Hg2RhV2S6 (C2/m) by r2SCAN+rVV10 -> density of states at the Fermi level with spin-orbit coupling 0.33 per eV per atom
Ta2Fe5GaB2 (P4/mbm) by r2SCAN -> density of states at the Fermi level with spin-orbit coupling 0.45 per eV per atom
TaW6Mo (P4/mmm) by r2SCAN -> density of states at the Fermi level with spin-orbit coupling 0.35 per eV per atom
IrTe2S6 (C2/m) by r2SCAN+rVV10 -> density of states at the Fermi level with spin-orbit coupling 0.21 per eV per atom